CaGa2S4 (Fddd), F on S's site, site 32h at 0.0 0.34 0.5, in the growth that favours it most; r²SCAN with HSE06 band edges; formation energy (E$_{F}$ = E$_{g}$/2) 1.63 eV